Calculated properties

unsupported 8-cation-layer ZrO2 (110) slab cleaved from the monoclinic P21/c phase, top and bottom surfaces each with 1 × (3 O exchanged for 2 N) per 39 Å² cell by r²SCAN+rVV10 (remark: not checked against measurements) => surface energy σ (mean of both faces, relative to the crystal and free NH3 and H2O at 0 K) 3.8 J/m^2, energy above the monoclinic bulk (space group P21/c), with NH3 and H2O referenced to the free molecules at 0 K 1140.3 meV per cation, energy of the substituted film plus released H2O minus that of the bare film plus consumed NH3, per 3 O replaced by 2 N 5.006 eV, magnitude of the vacuum potential step across the slab 0.01 eV, IP − IP_bare (each from the bulk valence band edge and averaged over both faces) -0.19 eV
a free-standing (011) film of 8 cation layers cut from monoclinic (P21/c) HfO2, with 1 NH3 taken up on each face per 37 Å² cell by r²SCAN+rVV10 (remark: not checked against measurements) => surface energy σ (mean of both faces, relative to the crystal and free NH3 at 0 K) 1.1 J/m^2, formation energy relative to monoclinic P21/c bulk and gas-phase NH3 at 0 K 333.5 meV per cation, mean NH3 uptake energy per molecule, relative to the adsorbate-free film (negative if downhill) -1.947 eV